Computed values

r2SCAN gives single hydrogen atom at an oxygen vacancy site in amorphous In-Ga-Zn oxide, cation ratio In:Ga:Zn = 2:1:1 (charge -1, with H bonded to In at 1.82 Å, In at 2.07 Å, and 2.61 Å from the nearest O) (remark: a learned potential made the glass; this method's wavenumbers just missed their lab check) a highest harmonic wavenumber of H of 1464 cm-1 and a Bader charge of H of -0.42 e.

r2SCAN gives an O atom (bonded to 1 Ga and 2 Zn at 1.80 to 1.96 Å) in amorphous In-Ga-Zn oxide (In:Ga:Zn = 1:3:6) (defect-free, quenched sample 3) (remark: such values missed their lab check; a learned potential made the glass) a quadrupole coupling C_Q of ¹⁷O of 4.12 MHz and a field-gradient asymmetry η of 0.86.

transition-state theory on ωB97M-V//PBE0-D3(BJ) predicts that the gas-phase reaction GaH2(NiPr2) → GaH2(NHiPr) + propene (remark: not checked against measurements) has a log10 of the high-pressure rate constant in s⁻¹ (200 °C) of -18.6, a log10 of the high-pressure rate constant in s⁻¹ (300 °C) of -12.9 and a log10 of the high-pressure rate constant in s⁻¹ (400 °C) of -9.0.

r2SCAN gives Pca2₁ Hf0.5Zr0.5O2 with 6.25% Ti on the cation sites ((111) film at +2% biaxial strain, one quasi-random Hf15Zr15Ti2O64 cell) (remark: not checked against measurements) a lattice constant a of 5.331 Å, a lattice constant b of 5.067 Å and a lattice constant c of 5.093 Å.

PBEsol (partly with r2SCAN force constants) + T-matrix and Boltzmann transport predicts that P_O in sapphire (Al2O3) (neutral, 1 unpaired electron, averaged over directions) (remark: the same calculation in r2SCAN missed its lab check; leaves out scattering by the defect's spin or reorientation) has a lattice thermal conductivity at 300 K (1e17 defects/cm³) of 36.4 W/(m K), a lattice thermal conductivity at 300 K (1e18 defects/cm³) of 36.3 W/(m K), a lattice thermal conductivity at 300 K (1e19 defects/cm³) of 35.0 W/(m K), a lattice thermal conductivity at 300 K (1e20 defects/cm³) of 27.4 W/(m K) and a lattice thermal conductivity at 300 K (1e21 defects/cm³) of 14.0 W/(m K).

r2SCAN-D4//rev-vdW-DF2 predicts that gaseous Ti2(C6H18N4Si)2(NMe2)4 in the saturated vapor over solid Ti2(C6H18N4Si)2(NMe2)4 (C6H18N4Si has SMILES CN(C)[Si]([N-2])(N(C)C)N(C)C) (molecular crystal, space group P-1, 1 formula unit per primitive cell) (remark: the same calculation in rev-vdW-DF2 missed its lab check on differences between like compounds; melting and decomposition are ignored; this method overstates metal-organics' vapor pressures, on average over tenfold) has a mole fraction (at the temperature where the vapor pressure is 1 Torr) of 1.

TASK predicts that a Zn vacancy near the interface of amorphous HfO2 on amorphous InGaZn4O7 (2.2 Å into the amorphous InGaZn4O7 from interface 1) (remark: one site in one model; one charge is only metastable; the glass itself may hold the carrier; the defect moves or rebonds away from this site; includes a wider rearrangement of the stack; the same calculation in HSE06 missed its lab check) has a transition level above valence band of amorphous InGaZn4O7 (+2/+1) of -0.10 eV.

DD-PBE0 on HSE06 geometries gives a nearest-neighbor F_i–As_Si pair in alpha-quartz SiO2 [P3_221, No. 154] (charge +1, spin 1/2, about C1 symmetry, nucleus: O with 2 Si at 1.65 Å, 1.93 Å from the atom with the most spin) an isotropic ¹⁷O hyperfine coupling a of -135 MHz, an axial ¹⁷O hyperfine coupling b (A∥ = a + 2b) of -67.2 MHz, a quadrupole coupling eQVzz/h of ¹⁷O of 7.30 MHz and a net spin on the atom (in its Voronoi cell) of 0.388 electrons.